Calculated properties

* an O vacancy near the interface of amorphous HfO2 on amorphous In3GaZn2O8, 0.7 Å into the amorphous In3GaZn2O8 from interface 2, at a site bonded to 1 Hf + 3 In: DFT-HSE06 (remark: one site in one model; a metastable level; the glass itself may hold the carrier; this method missed its lab check; includes rebonding) energy of the vertical +1 → 0 charge transition level measured from the valence band edge of amorphous In₃GaZn₂O₈ 3.14 eV, Franck-Condon relaxation energy in charge state 0 after the vertical transition from +1 1.03 eV, energy of the vertical 0 → +1 charge transition level measured from the valence band edge of amorphous In₃GaZn₂O₈ 0.91 eV, Franck-Condon relaxation energy in charge state +1 after the vertical transition from 0 1.19 eV, mass-weighted structural difference between the equilibrium geometries in charge states +1 and 0 5.8 amu^½ Å